Calculated properties

We ran AM05 on a neutral Li interstitial defect (Liᵢ) in CsGeO₆I (P312) (27-atom cell) and found that its net spin moment of the cell is 0.927 μB and its largest spin moment on one atom is 0.133 μB.
When a neutral missing W atom (V_W) (site 3 of 4) in Ta₂NbW₄ intermetallic (Cm) (28-atom cell) is calculated with LDA, the density of states within about 0.4 eV of the Fermi level is 0.748 states/eV per atom.
When ordered In₀.₂Ga₀.₈N (Imm2) is calculated with HSE06, the computed widest gap near the Fermi level is 2.182 eV and the computed gap between filled and empty levels is 2.182 eV. When In0.2Ga0.8N (alloy, P63mc) is measured, the band gap is 2.4 eV (film, 298 K, n-type, corrected for Fermi energy using interpolated electron mass, resonant Raman scattering).
When O substituting for N (site 6 of 6) in Ti6HfCN6 (R3m) (4.17% O) is calculated with r²SCAN, the density of states within about 0.4 eV of the Fermi level is 0.379 states/eV per atom.
We ran HSE03 on a (0 1 0) slab of tin zinc oxide (SnZnO₂) (Pm) (15.3 Å film) and found that its ionization potential is 4.57 eV.
We ran PBEsol on a (101̄0)-cut slab of Mn₂Fe₃Al₄ intermetallic (about 14 Å thick (on the ordered crystal's own axes)) and found that its magnetic moment is 0.91 μB/atom.
When a Hf atom occupying a Sr lattice site (Hf_Sr) (9-fold site) in strontium iridium indium silicide (Sr₂Ir₂InSi) (P4mm) (1 in 8) is calculated with rev-vdW-DF2 (remark: doubtful: it includes the strain energy of another functional's geometry), the substitution energy is 0.57 eV.
We ran PBEsol on a neutral C interstitial in Sr2Au4ZnGe3 (P-4m2) (30-atom cell, from the pure elements) and found that its formation energy is 3.21 eV.
We ran rVV10 on a 2D sheet of Bi₂ScSbSe₆ (Cm) (2 layers) and found that its computed band gap is 0.46 eV.
When the (010) surface of La4Bi2AsN2 (C2/m) (8.3 Å film) is calculated with r²SCAN, the computed smallest direct gap is 0.162 eV.
When a neutral Al vacancy in V2AlN (R-3m) (28-atom cell) is calculated with rMS-RPBEl, the density of states within about 0.4 eV of the Fermi level is 0.891 states/eV per atom.
When a neutral Se vacancy (site 1 of 3) in Cd5Zn2S4Se3 (R3m) (42-atom cell, from the pure elements) is calculated with PBEsol, the formation energy is 2.25 eV.